Task: estimate the rev-vdW-DF2 result for RuCl2(CO)2 adsorbed on Ru(0001) precovered with 5.9 Cl per nm² (1.02 nm² cell).
Answer: shortest Ru_ads–Ru_surf distance 2.64 angstrom, shortest Cl–Ru bond length between adsorbate and surface 2.39 angstrom, d_Ru–C of the adsorbed species 1.85 angstrom, d_C–O of the adsorbed species 1.16 angstrom and d_Ru–Cl of the adsorbed species 2.45 angstrom